DFT results

## epsilon-HfH2 (space group I4/mmm), +1.6% biaxial strain in the (001) plane, other dimensions held
LDA results
ρλ figure of merit for basal-plane transport: 19.55 10⁻¹⁶ Ω m²
ρ_0 × λ (∥ c): 18.13 10⁻¹⁶ Ω m²
total energy per atom referenced to zero strain: 4.843 meV/atom
mean biaxial stress (tension positive): 5.864 GPa

## γ-MoC (space group P-6m2), at 20 GPa
PBEsol results
ρλ figure of merit for basal-plane transport: 14.70 10⁻¹⁶ Ω m²
ρ_0 × λ (∥ c): 17.69 10⁻¹⁶ Ω m²

## CaC2-type LaC2
r2SCAN results
ρλ figure of merit for basal-plane transport: 14.72 10⁻¹⁶ Ω m²
ρ_0 × λ (∥ c): 9.553 10⁻¹⁶ Ω m²

## fcc Ti, under biaxial strain of +0.8% in the (111) plane
PBE results
ρλ figure of merit for basal-plane transport: 5.525 10⁻¹⁶ Ω m²
ρ_0 × λ (∥ c): 5.742 10⁻¹⁶ Ω m²
total energy per atom referenced to zero strain: 1.581 meV/atom
mean biaxial stress (tension positive): 1.576 GPa

## PtCu3 (space group Pm-3m), +2.4% uniaxial strain along [001], other dimensions held
r2SCAN results
ρλ figure of merit for basal-plane transport: 8.906 10⁻¹⁶ Ω m²
ρ_0 × λ (∥ c): 9.192 10⁻¹⁶ Ω m²
total energy per atom referenced to zero strain: 4.982 meV/atom
uniaxial stress (tension positive): 5.266 GPa

## Cu, (001) in-plane biaxial strain of +2.25%, no out-of-plane cell relaxation
r2SCAN results
ρλ figure of merit for basal-plane transport: 6.749 10⁻¹⁶ Ω m²
ρ_0 × λ (∥ c): 6.822 10⁻¹⁶ Ω m²
total energy per atom referenced to zero strain: 11.46 meV/atom
mean biaxial stress (tension positive): 6.754 GPa

## TiN, under uniaxial strain of +2.4% in the [111] direction, other dimensions fixed
r2SCAN results
ρλ figure of merit for basal-plane transport: 5.970 10⁻¹⁶ Ω m²
ρ_0 × λ (∥ c): 6.380 10⁻¹⁶ Ω m²
total energy per atom referenced to zero strain: 8.733 meV/atom
uniaxial stress (tension positive): 12.14 GPa

## NbVB (space group P3m1)
r2SCAN results
ρλ figure of merit for basal-plane transport: 8.114 10⁻¹⁶ Ω m²
ρ_0 × λ (∥ c): 14.78 10⁻¹⁶ Ω m²

## hexagonal MoB (space group P-6m2)
r2SCAN results
ρλ figure of merit for basal-plane transport: 6.662 10⁻¹⁶ Ω m²
ρ_0 × λ (∥ c): 3.982 10⁻¹⁶ Ω m²

## trigonal VNbCB (space group P3m1), at the lattice parameters of VNbCN
r2SCAN results
ρλ figure of merit for basal-plane transport: 8.506 10⁻¹⁶ Ω m²
ρ_0 × λ (∥ c): 13.01 10⁻¹⁶ Ω m²

## AuCu3-type YIn3, under biaxial strain of +1.5% in the (001) plane
r2SCAN results
ρλ figure of merit for basal-plane transport: 12.73 10⁻¹⁶ Ω m²
ρ_0 × λ (∥ c): 10.69 10⁻¹⁶ Ω m²
total energy per atom referenced to zero strain: 4.387 meV/atom
mean biaxial stress (tension positive): 1.779 GPa

## Nb, under biaxial strain of +1.5% in the (001) plane
optB86b-vdW results
ρλ figure of merit for basal-plane transport: 3.934 10⁻¹⁶ Ω m²
ρ_0 × λ (∥ c): 3.761 10⁻¹⁶ Ω m²